Simulation summary

W3GaC2 (space group P63/mmc) by revTPSS (remark: doubtful: it includes the strain energy of another functional's geometry) -> heat of formation 0.1 eV per atom
C₁₄H₉I (space group Pnma) by HSE06+D3(BJ) (remark: without LO-TO splitting) -> highest-frequency Γ mode without LO–TO splitting 3223 1/cm
ordered Cd₀.₈Zn₀.₂S (space group I4̄m2) by Stillinger-Weber (force field) -> elastic constant C44 37.37 GPa, Poisson's ratio (Voigt–Reuss–Hill average) 0.262, polycrystalline P-wave velocity 4.934 km/s, speed of sound (shear waves, polycrystal) 2.802 km/s, Debye temperature from elastic constants 322.8 K
cubic barium titanate, [001], [110] shear strain component = +3% by PBEsol0 -> computed E_gap 3.7 eV [measured: unstrained BaTiO3 (Pm-3m): band gap 3.41 eV (thermal gap from high-temperature equilibrium conductivity (above 600 C), conductivity minimum vs PO2)]
Re₃P (space group I4̄) by DFT (PBEsol) (remark: without LO-TO splitting) -> highest-frequency Γ mode without LO–TO splitting 426 1/cm
BaCu₄As₂ (space group R3̄m), ε_biax = +1.6% in the (0001) plane, all other strains zero by DFT-LDA -> density of states within about 0.2 eV of the Fermi energy 0.221 states/eV per atom
LaNiO₂ (space group P4/mmm) by AM05+U -> cell volume per atom 13 Å3/atom
Co₂NiAl₅ (space group R3̄m), at 3 GPa by DFT (PBEsol) -> density of states within about 0.2 eV of the Fermi energy 0.822 states/eV per atom, degree of spin polarisation around E_F -46.67 %, maximum site-projected spin moment 1.220 Bohr magnetons
Mg2RuCu (space group P4/mmm), +3% biaxial strain in the (110) plane by SCAN -> density of states within about 0.2 eV of the Fermi energy 0.465 states/eV per atom, Fermi-surface average of v_F 4.487 10⁵ m/s
TiNbMn2 (space group P4/mmm) by DFT (PBEsol) -> heat of formation -0.3 eV per atom
TaMoN2 (space group P-3m1) by AM05 -> computed E_gap 0.0 eV
TiAg₆Al (space group Pmm2) by EAM (force field) -> arithmetic mean of the Voigt and Reuss shear moduli 30.51 GPa, aggregate Young's modulus Y (VRH) 83.22 GPa, Poisson's ratio (Voigt–Reuss–Hill average) 0.364, polycrystalline P-wave velocity 4.043 km/s, speed of sound (shear waves, polycrystal) 1.872 km/s, Debye temperature from elastic constants 243.1 K
Cr3FeCo4 (space group I4/mmm), +1.5% biaxial strain in the (001) plane by DFT (PBEsol) (remark: doubtful) -> (001) out-of-plane strain -1.315 %
W₉Nb₂ (space group C2/m) by PET-OMAD-S (machine-learned potential) -> bulk elastic modulus 268 GPa
CuAuSn (space group I4/mmm), under uniaxial strain of +2.4% in the [100] direction by HSE06 hybrid DFT -> computed E_gap 0.0 eV
rosiaite-type lead metaantimonate, at 2.5 GPa by MS2 -> computed minimum direct band gap 2.515 eV
C₂N₂S (space group Pbca) by r²SCAN0 -> computed E_gap 5.9 eV
Zn₂Si₂P₃Sb (space group C2), lattice fixed to that of Zn₂Si₂As₃Sb by HSEsol -> computed E_gap 1.5 eV
barium sulfide (BaS) (space group P6₃/mmc) by r2SCAN meta-GGA -> elastic constant C33 101.7 GPa, elastic constant C44 24.35 GPa, Poisson's ratio (Voigt–Reuss–Hill average) 0.276, polycrystalline P-wave velocity 4.127 km/s, speed of sound (shear waves, polycrystal) 2.295 km/s, Debye temperature from elastic constants 238.3 K
Rb₂NbCl₆ (space group Fm3̄m) by AM05 -> heat of formation -1.8 eV per atom [measured: formation enthalpy -1619 kJ/mol]
K₂PdHg₂Cl₈ (space group C2/m) by WC (remark: doubtful: it relaxed to a cell whose proportions differ from the given one's by over 8%) -> cell volume per atom 24 Å3/atom
Zr₂Ni₁₂Si₇ (space group P3̄) by MACE-MPA-0 (machine-learned potential) -> bulk elastic modulus 160 GPa
HfZr2SiC4 (space group P3m1), at 5 GPa by DFT (PBEsol) -> hole effective mass (harmonic mean over directions) 1.156 m₀
Ga2TeS (space group P-3m1), P-3m1 order with 17% unlike pairs by r²SCAN+D3(BJ) -> E − E(P3̄m1 order, 0% unlike pairs) -0.187 meV/atom
CeFe₂Zn₃ (space group P6/mmm) by PET-OMat-S (machine-learned potential) -> cell volume per atom 16 Å3/atom
CsRb₃Na₂Li₂Te₄ (space group Fmm2) by r2SCAN meta-GGA (remark: doubtful) -> hole effective mass (harmonic mean over directions) 0.962 m₀
TlYbF₃ (space group Pm3̄m) by DFT (PBEsol) (remark: doubtful: two programs disagree under PBEsol) -> heat of formation -3.3 eV per atom
C₁₂H₁₂S₄ (space group P2₁/c) by rVV10 (remark: without LO-TO splitting) -> highest-frequency Γ mode without LO–TO splitting 3025 1/cm
rock-salt neptunium monosulfide by DFT (PBEsol) -> density of states within about 0.2 eV of the Fermi energy 3.019 states/eV per atom, Fermi-surface average of v_F 1.137 10⁵ m/s, degree of spin polarisation around E_F 78.78 %, arithmetic mean of the Voigt and Reuss shear moduli 54.47 GPa, aggregate Young's modulus Y (VRH) 139.4 GPa, elastic constant C11 305.9 GPa
Ag₂CdSiS₂Se₂ (space group C2), under uniaxial strain of -1.6% in the [010] direction by DFT (PBEsol) -> conduction-band effective mass 0.12 m₀
Pt₄CoNi₅ (space group P4/mmm) by r2SCAN meta-GGA -> net magnetic moment μ 0.8 μB per atom
scandium disilicate (Sc₂Si₂O₇) (space group P2₁/c) by mBJ -> computed E_gap 5.8 eV